Simulation summary

Sn5PTe4 (Imm2)
functional: r2SCAN+rVV10
CIE 1976 lightness: 86
CIE 1976 a* coordinate: 1
CIELAB b*: 3
chroma (C*ab): 4

YScAl3Si2 (Cm)
functional: r2SCAN
CIE 1976 lightness: 80
CIE 1976 a* coordinate: 1
CIELAB b*: -1
chroma (C*ab): 2

La6N5F (C2/m)
functional: r2SCAN
CIE 1976 lightness: 43
CIE 1976 a* coordinate: -8
CIELAB b*: -12
chroma (C*ab): 14

Mo3Pt2N (P4_132)
functional: r2SCAN
CIE 1976 lightness: 84
CIE 1976 a* coordinate: -2
CIELAB b*: 1
chroma (C*ab): 2

Ti3Ni12Sb (P4/mmm)
functional: r2SCAN
CIE 1976 lightness: 83
CIE 1976 a* coordinate: 2
CIELAB b*: -1
chroma (C*ab): 2

Ag3Zn2Ga (Cmcm)
functional: r2SCAN
CIE 1976 lightness: 91
CIE 1976 a* coordinate: 1
CIELAB b*: -1
chroma (C*ab): 1

SrScAu (P4/nmm)
functional: r2SCAN
CIE 1976 lightness: 74
CIE 1976 a* coordinate: 4
CIELAB b*: 2
chroma (C*ab): 4

BaRhSiN (P4/nmm)
functional: r2SCAN
CIE 1976 lightness: 68
CIE 1976 a* coordinate: 1
CIELAB b*: 5
chroma (C*ab): 5

Rh3PdPt4 (I4/mmm)
functional: r2SCAN
CIE 1976 lightness: 90
CIE 1976 a* coordinate: 0.00
CIELAB b*: 2
chroma (C*ab): 2

ScPt2Ge (P6_3/mmc)
functional: r2SCAN
CIE 1976 lightness: 69
CIE 1976 a* coordinate: 8
CIELAB b*: 2
chroma (C*ab): 9

Y2Rh3PdGe4 (P-4m2)
functional: r2SCAN
CIE 1976 lightness: 75
CIE 1976 a* coordinate: 6
CIELAB b*: 8
chroma (C*ab): 10

BaRu2Sb2 (I4/mmm)
functional: r2SCAN+rVV10
CIE 1976 lightness: 74
CIE 1976 a* coordinate: -4
CIELAB b*: 12
chroma (C*ab): 13

HgNi2S3 (P-3m1)
functional: r2SCAN
CIE 1976 lightness: 75
CIE 1976 a* coordinate: 2
CIELAB b*: -5
chroma (C*ab): 5

La2Au3Zn (Fmmm)
functional: r2SCAN
CIE 1976 lightness: 82
CIE 1976 a* coordinate: 7
CIELAB b*: 9
chroma (C*ab): 11

LaMg2PtGa (I4mm)
functional: r2SCAN
CIE 1976 lightness: 82
CIE 1976 a* coordinate: 2
CIELAB b*: 5
chroma (C*ab): 5

Sr3Fe2GeO9 (P-3m1)
functional: r2SCAN+U
CIE 1976 lightness: 47
CIE 1976 a* coordinate: 9
CIELAB b*: -16
chroma (C*ab): 18

Ti2NiGa2 (P4/mbm)
functional: r2SCAN
CIE 1976 lightness: 79
CIE 1976 a* coordinate: 1
CIELAB b*: 2
chroma (C*ab): 2

Mg5In2Sn2 (C2/m)
functional: r2SCAN
CIE 1976 lightness: 88
CIE 1976 a* coordinate: 0.00
CIELAB b*: -2
chroma (C*ab): 2

MgTi2Pt2CuZn2 (P-4m2)
functional: r2SCAN
CIE 1976 lightness: 80
CIE 1976 a* coordinate: -3
CIELAB b*: 10
chroma (C*ab): 10

Ni5In3Sn2 (Cmcm)
functional: r2SCAN
CIE 1976 lightness: 73
CIE 1976 a* coordinate: 3
CIELAB b*: 2
chroma (C*ab): 3

NiZn3 (I4/mmm)
functional: r2SCAN
CIE 1976 lightness: 77
CIE 1976 a* coordinate: 1
CIELAB b*: -3
chroma (C*ab): 3

La2In2Ga (C2/m)
functional: r2SCAN
CIE 1976 lightness: 76
CIE 1976 a* coordinate: -1
CIELAB b*: 1
chroma (C*ab): 2

Sc2Ni3Ru (P6_3/mmc)
functional: r2SCAN
CIE 1976 lightness: 82
CIE 1976 a* coordinate: 1
CIELAB b*: 2
chroma (C*ab): 2

MnPt6Zn (P4/mmm)
functional: r2SCAN
CIE 1976 lightness: 82
CIE 1976 a* coordinate: 2
CIELAB b*: -7
chroma (C*ab): 7

LiRuPdSi (F-43m)
functional: r2SCAN
CIE 1976 lightness: 77
CIE 1976 a* coordinate: -2
CIELAB b*: 5
chroma (C*ab): 6

LaMg2Ni3 (P6/mmm)
functional: r2SCAN
CIE 1976 lightness: 76
CIE 1976 a* coordinate: -1
CIELAB b*: 0.00
chroma (C*ab): 1

Y8P4S3 (C2/m)
functional: r2SCAN
CIE 1976 lightness: 52
CIE 1976 a* coordinate: 6
CIELAB b*: -8
chroma (C*ab): 10

ScRh2Zn (P4/mmm)
functional: r2SCAN
CIE 1976 lightness: 76
CIE 1976 a* coordinate: 0.00
CIELAB b*: 8
chroma (C*ab): 8

Mo2IrB2 (Pnnm)
functional: r2SCAN
CIE 1976 lightness: 83
CIE 1976 a* coordinate: 0.00
CIELAB b*: 7
chroma (C*ab): 7

Pd3Pt3Ga2 (Pmmm)
functional: r2SCAN
CIE 1976 lightness: 84
CIE 1976 a* coordinate: -1
CIELAB b*: 2
chroma (C*ab): 2

CaMg6In4 (P-6m2)
functional: r2SCAN
CIE 1976 lightness: 88
CIE 1976 a* coordinate: -2
CIELAB b*: -3
chroma (C*ab): 3

ordered Mg0.5Zn0.5Rh (Fm-3m)
functional: r2SCAN
CIE 1976 lightness: 74
CIE 1976 a* coordinate: 3
CIELAB b*: -4
chroma (C*ab): 4